{"formula": "monoclinic Cu₂HfSeS₂", "sg": "C2/m", "xc": "r²SCAN", "11 component of the elastic stiffness tensor in Voigt notation [GPa]": 117, "12 component of the elastic stiffness tensor in Voigt notation [GPa]": 40.7, "13 component of the elastic stiffness tensor in Voigt notation [GPa]": 37.4, "22 component of the elastic stiffness tensor in Voigt notation [GPa]": 126, "23 component of the elastic stiffness tensor in Voigt notation [GPa]": 36.6, "33 component of the elastic stiffness tensor in Voigt notation [GPa]": 66.0}
{"formula": "monoclinic Zn₂MnTe₃", "sg": "Cc", "xc": "r2SCAN+rVV10", "11 component of the elastic stiffness tensor in Voigt notation [GPa]": 79.2, "12 component of the elastic stiffness tensor in Voigt notation [GPa]": 36.8, "13 component of the elastic stiffness tensor in Voigt notation [GPa]": 30.8, "22 component of the elastic stiffness tensor in Voigt notation [GPa]": 79.3, "23 component of the elastic stiffness tensor in Voigt notation [GPa]": 30.7, "33 component of the elastic stiffness tensor in Voigt notation [GPa]": 82.1}
{"formula": "monoclinic MgSc₂F₈", "sg": "C2/m", "xc": "r²SCAN", "44 component of the elastic stiffness tensor in Voigt notation [GPa]": 36.0, "55 component of the elastic stiffness tensor in Voigt notation [GPa]": 79.4, "66 component of the elastic stiffness tensor in Voigt notation [GPa]": 39.3, "15 component of the elastic stiffness tensor in Voigt notation [GPa]": -54.8, "25 component of the elastic stiffness tensor in Voigt notation [GPa]": 20.5, "35 component of the elastic stiffness tensor in Voigt notation [GPa]": -3.4}
{"formula": "tetragonal Li₄TcH₅", "sg": "I4/m", "xc": "r²SCAN", "16 component of the elastic stiffness tensor in Voigt notation [GPa]": -12.2}
{"formula": "triclinic ZnMo₂O₄", "sg": "P1̄", "xc": "r2SCAN+U", "44 component of the elastic stiffness tensor in Voigt notation [GPa]": 68.7, "55 component of the elastic stiffness tensor in Voigt notation [GPa]": 43.6, "66 component of the elastic stiffness tensor in Voigt notation [GPa]": 44.2, "14 component of the elastic stiffness tensor in Voigt notation [GPa]": 8.7, "15 component of the elastic stiffness tensor in Voigt notation [GPa]": 5.7, "16 component of the elastic stiffness tensor in Voigt notation [GPa]": 0.3}
{"formula": "SrLaMnTiO6", "sg": "P1", "xc": "r2SCAN+U", "44 component of the elastic stiffness tensor in Voigt notation [GPa]": 78.0, "55 component of the elastic stiffness tensor in Voigt notation [GPa]": 78.7, "66 component of the elastic stiffness tensor in Voigt notation [GPa]": 87.5, "14 component of the elastic stiffness tensor in Voigt notation [GPa]": -15.5, "15 component of the elastic stiffness tensor in Voigt notation [GPa]": -8.3, "16 component of the elastic stiffness tensor in Voigt notation [GPa]": 9.6}
{"formula": "monoclinic SrAgScSe₃", "sg": "C2/m", "xc": "r²SCAN", "11 component of the elastic stiffness tensor in Voigt notation [GPa]": 99.0, "12 component of the elastic stiffness tensor in Voigt notation [GPa]": 31.6, "13 component of the elastic stiffness tensor in Voigt notation [GPa]": 42.0, "22 component of the elastic stiffness tensor in Voigt notation [GPa]": 103, "23 component of the elastic stiffness tensor in Voigt notation [GPa]": 39.1, "33 component of the elastic stiffness tensor in Voigt notation [GPa]": 92.3}
{"formula": "cubic CaCu₃Ir₄O₁₂", "sg": "Im3̄", "xc": "r²SCAN", "11 component of the elastic stiffness tensor in Voigt notation [GPa]": 383, "12 component of the elastic stiffness tensor in Voigt notation [GPa]": 172, "44 component of the elastic stiffness tensor in Voigt notation [GPa]": 63.1}
{"formula": "hexagonal Y₃Rh₂In₄", "sg": "P6̄", "xc": "r²SCAN", "11 component of the elastic stiffness tensor in Voigt notation [GPa]": 135, "12 component of the elastic stiffness tensor in Voigt notation [GPa]": 58.9, "13 component of the elastic stiffness tensor in Voigt notation [GPa]": 76.4, "33 component of the elastic stiffness tensor in Voigt notation [GPa]": 106, "44 component of the elastic stiffness tensor in Voigt notation [GPa]": 57.1}
{"formula": "orthorhombic ScTaCo₂Sb₂", "sg": "Pmn2₁", "xc": "r²SCAN", "11 component of the elastic stiffness tensor in Voigt notation [GPa]": 262, "12 component of the elastic stiffness tensor in Voigt notation [GPa]": 102, "13 component of the elastic stiffness tensor in Voigt notation [GPa]": 77.1, "22 component of the elastic stiffness tensor in Voigt notation [GPa]": 254, "23 component of the elastic stiffness tensor in Voigt notation [GPa]": 76.4, "33 component of the elastic stiffness tensor in Voigt notation [GPa]": 286}
{"formula": "triclinic C₂H₈Ag₂ClN₅O₃S₂", "sg": "P1̄", "xc": "r2SCAN+rVV10", "45 component of the elastic stiffness tensor in Voigt notation [GPa]": -2.5, "46 component of the elastic stiffness tensor in Voigt notation [GPa]": -0.1, "56 component of the elastic stiffness tensor in Voigt notation [GPa]": -3.6}
{"formula": "orthorhombic Dy₂Al₃Ge₄", "sg": "Cmce", "xc": "r²SCAN", "11 component of the elastic stiffness tensor in Voigt notation [GPa]": 101, "12 component of the elastic stiffness tensor in Voigt notation [GPa]": 53.8, "13 component of the elastic stiffness tensor in Voigt notation [GPa]": 68.7, "22 component of the elastic stiffness tensor in Voigt notation [GPa]": 161, "23 component of the elastic stiffness tensor in Voigt notation [GPa]": 61.3, "33 component of the elastic stiffness tensor in Voigt notation [GPa]": 133}
{"formula": "tetragonal ordered TiRhCuIn₀.₅Al₀.₅", "sg": "P4̄m2", "xc": "r²SCAN", "11 component of the elastic stiffness tensor in Voigt notation [GPa]": 255, "12 component of the elastic stiffness tensor in Voigt notation [GPa]": 96.2, "13 component of the elastic stiffness tensor in Voigt notation [GPa]": 155, "33 component of the elastic stiffness tensor in Voigt notation [GPa]": 195, "44 component of the elastic stiffness tensor in Voigt notation [GPa]": 75.6, "66 component of the elastic stiffness tensor in Voigt notation [GPa]": 32.2}
{"formula": "DyNiSn", "sg": "Pnma", "xc": "r²SCAN", "44 component of the elastic stiffness tensor in Voigt notation [GPa]": 51.1, "55 component of the elastic stiffness tensor in Voigt notation [GPa]": 52.6, "66 component of the elastic stiffness tensor in Voigt notation [GPa]": 52.6}
{"formula": "tetragonal Zr₂Pd₂Zn", "sg": "P4/mbm", "xc": "r²SCAN", "11 component of the elastic stiffness tensor in Voigt notation [GPa]": 175, "12 component of the elastic stiffness tensor in Voigt notation [GPa]": 114, "13 component of the elastic stiffness tensor in Voigt notation [GPa]": 122, "33 component of the elastic stiffness tensor in Voigt notation [GPa]": 178, "44 component of the elastic stiffness tensor in Voigt notation [GPa]": 47.8, "66 component of the elastic stiffness tensor in Voigt notation [GPa]": 53.0}
{"formula": "monoclinic Pt₂Cu₃Zn₄", "sg": "C2/m", "xc": "r²SCAN", "46 component of the elastic stiffness tensor in Voigt notation [GPa]": 1.2}